Computed values

crystal  space group  functional  result
Mg₄RhGe  C2/c, no. 15  r2SCAN  n(Rh 4d) per atom summed over filled states 9.0; occupied Rh 4d band center relative to the Fermi level -2.12 eV; n(Ge 4s) per atom summed over filled states 1.8; occupied Ge 4s band center relative to the Fermi level -8.58 eV; n(Ge 4p) per atom summed over filled states 4.3; occupied Ge 4p band center relative to the Fermi level -2.57 eV
K₂InSi₄O₁₀(OH)  P2₁/m, no. 11  r2SCAN  n(K 3p) per atom summed over filled states 6.0; VBM-referenced center of mass of the occupied K 3p partial DOS -10.90 eV; n(In 5s) per atom summed over filled states 0.5; VBM-referenced center of mass of the occupied In 5s partial DOS -4.93 eV; n(In 5p) per atom summed over filled states 0.7; VBM-referenced center of mass of the occupied In 5p partial DOS -3.12 eV
NaIn(PO₄)F  C2/c, no. 15  r2SCAN  n(In 5s) per atom summed over filled states 0.5; VBM-referenced center of mass of the occupied In 5s partial DOS -6.28 eV; n(In 5p) per atom summed over filled states 0.7; VBM-referenced center of mass of the occupied In 5p partial DOS -4.54 eV; n(P 3p) per atom summed over filled states 1.0; VBM-referenced center of mass of the occupied P 3p partial DOS -4.64 eV
HgH2SeBr2  Cmc21  r²SCAN+rVV10  n(Hg 5d) per atom summed over filled states 10; VBM-referenced center of mass of the occupied Hg 5d partial DOS -5.72 eV; n(H 1s) per atom summed over filled states 0.6; VBM-referenced center of mass of the occupied H 1s partial DOS -4.90 eV; n(Se 4p) per atom summed over filled states 4.2; VBM-referenced center of mass of the occupied Se 4p partial DOS -3.42 eV
C₄H₁₀N₁₂O₂  Cc, no. 9  r²SCAN+rVV10  n(C 2p) per atom summed over filled states 2.1; VBM-referenced center of mass of the occupied C 2p partial DOS -6.09 eV; n(H 1s) per atom summed over filled states 0.5; VBM-referenced center of mass of the occupied H 1s partial DOS -7.52 eV; n(O 2p) per atom summed over filled states 4.2; VBM-referenced center of mass of the occupied O 2p partial DOS -4.25 eV
Na2BaAs4  C2/c  r²SCAN+rVV10  n(Ba 5p) per atom summed over filled states 6.0; VBM-referenced center of mass of the occupied Ba 5p partial DOS -14.13 eV; n(As 4s) per atom summed over filled states 1.7; VBM-referenced center of mass of the occupied As 4s partial DOS -10.81 eV; n(As 4p) per atom summed over filled states 3.9; VBM-referenced center of mass of the occupied As 4p partial DOS -2.95 eV
Ba₂ZnBi₅  I4mm, no. 107  r²SCAN+rVV10  n(Ba 5p) per atom summed over filled states 6.0; occupied Ba 5p band center relative to the Fermi level -13.82 eV; n(Zn 3d) per atom summed over filled states 10; occupied Zn 3d band center relative to the Fermi level -7.54 eV; n(Bi 6s) per atom summed over filled states 1.9; occupied Bi 6s band center relative to the Fermi level -10.71 eV
Cs₂PuCl₆  P3̄m1, no. 164  r²SCAN+U  n(Cs 5p) per atom summed over filled states 6.0; VBM-referenced center of mass of the occupied Cs 5p partial DOS -6.18 eV; n(Pu 6d) per atom summed over filled states 2.3; n(Pu 5f) per atom summed over filled states 4.8; VBM-referenced center of mass of the occupied Pu 5f partial DOS -1.54 eV; n(Cl 3p) per atom summed over filled states 5.4
C₁₄H₁₂MnN₂O₄S  P1̄, no. 2  r²SCAN+rVV10  n(N 2p) per atom summed over filled states 3.4; VBM-referenced center of mass of the occupied N 2p partial DOS -5.17 eV; n(H 1s) per atom summed over filled states 0.7; VBM-referenced center of mass of the occupied H 1s partial DOS -6.87 eV; n(Mn 3d) per atom summed over filled states 5.2; VBM-referenced center of mass of the occupied Mn 3d partial DOS -1.50 eV
Pt₄SnGe  C2/c, no. 15  r2SCAN  n(Pt 5d) per atom summed over filled states 9.0; occupied Pt 5d band center relative to the Fermi level -3.52 eV; n(Sn 5s) per atom summed over filled states 1.4; occupied Sn 5s band center relative to the Fermi level -8.22 eV; n(Sn 5p) per atom summed over filled states 2.6; occupied Sn 5p band center relative to the Fermi level -4.16 eV
RbTeF₅  Pnma, no. 62  r2SCAN  n(F 2p) per atom summed over filled states 5.6; VBM-referenced center of mass of the occupied F 2p partial DOS -2.94 eV
Ca(SCN)₂·4H₂O  P3₂21, no. 154  r²SCAN+rVV10  n(C 2p) per atom summed over filled states 2.1; VBM-referenced center of mass of the occupied C 2p partial DOS -3.49 eV; n(O 2p) per atom summed over filled states 5.0; VBM-referenced center of mass of the occupied O 2p partial DOS -4.59 eV; n(N 2p) per atom summed over filled states 3.7; VBM-referenced center of mass of the occupied N 2p partial DOS -2.74 eV
CuGeTeO6  C2/c  r²SCAN+U  n(Te 5s) per atom summed over filled states 0.7; VBM-referenced center of mass of the occupied Te 5s partial DOS -9.72 eV; n(Te 5p) per atom summed over filled states 1.3; VBM-referenced center of mass of the occupied Te 5p partial DOS -5.42 eV; n(O 2p) per atom summed over filled states 5.0; VBM-referenced center of mass of the occupied O 2p partial DOS -2.71 eV
Ba₄TeAt₄  C2/m, no. 12  r²SCAN+rVV10  n(Ba 5p) per atom summed over filled states 5.9; occupied Ba 5p band center relative to the Fermi level -15.21 eV; n(Te 5s) per atom summed over filled states 1.8; occupied Te 5s band center relative to the Fermi level -11.93 eV; n(Te 5p) per atom summed over filled states 5.4; occupied Te 5p band center relative to the Fermi level -3.67 eV
NiPt6Sn  P4/mmm  r2SCAN  n(Sn 5p) per atom summed over filled states 2.5; occupied Sn 5p band center relative to the Fermi level -5.26 eV
Ta2MnAl3  P63/mmc  r2SCAN  n(Ta 5d) per atom summed over filled states 4.1; occupied Ta 5d band center relative to the Fermi level -2.09 eV; n(Mn 3d) per atom summed over filled states 5.8; occupied Mn 3d band center relative to the Fermi level -2.52 eV; n(Al 3p) per atom summed over filled states 2.4; occupied Al 3p band center relative to the Fermi level -3.94 eV